First-principles data

compound; space group; system; method; theoretical Eg [eV]; measured
LaScCu2O4; P-3m1; -; HISS+SOC; 4.14; -
RbScZnCl6; P312; -; B1WC; 5.11; -
Li2SrPbP2; P-3m1; -; HSE06; 0.59; -
Y2PtNi; P4/mmm; -; HSE06; 0.00; -
AuGeTaO5; C2/c, monoclinic; -; v2-sregTM; 1.45; -
CaGeO; P4/nmm, tetragonal; lattice fixed to that of CaGeN; LDA; 0.00; -
RuTi2; Cmcm, orthorhombic; -; HSE06; 0.00; -
Hf2GePtS8; C2/m, monoclinic; -; HSE06; 1.34; -
Si3C; P3m1; at 9 GPa; HSE06; 0.00; -
NaAgHgSiSeTe3; P1; -; LDA; 0.28; -
ordered Nb2BSn0.5Ge0.5; P-6m2, hexagonal; -; r²SCAN-L; 0.00; -
AgCu2Lu3O6; C2/m, monoclinic; -; PBEsol; 2.28; -
ordered Ga0.5Al0.5Sb; P3m1, trigonal; +2% strain along [0001], no Poisson relaxation; GLLB-SC; 0.42; -
AuLa2CaBa; P4/mmm, tetragonal; -; HSE06; 0.00; -
AlGeO3; P-31m; -; vdW-DF-cx; 3.39; -
GaIn2P3; I-4m2, tetragonal; (001) plane strained biaxially by -2.25%, remaining dimensions unchanged; vdW-DF2; 0.22; -
ordered Ta0.5Nb1.5PN; Cm, monoclinic; -; optB88-vdW; 0.00; -
two-layer pseudowollastonite (CaSiO3); -; under uniaxial strain of +2.4% in the [001] direction; optB88-vdW; 4.80; -
wurtzite BP; -; under uniaxial strain of -2.4% in the [0001] direction; HSE06; 1.85; unstrained BP (adamantine, F-43m): band gap 2.0 eV (300 K)
RbSnH2; C2; on the lattice of RbGeH2; r2SCAN; 2.23; -
TaV; P4/nmm, tetragonal; -; HSE06; 0.00; -
Al3Zr6CN2; C2/m, monoclinic; -; HSE12s; 0.00; -
GaAg2YS4; I-4, tetragonal; lattice fixed to that of ScAg2GaS4; HSE12s; 2.93; -
SiS2; P42/nmc; on the lattice of GeS2; r²SCAN+rVV10; 1.89; -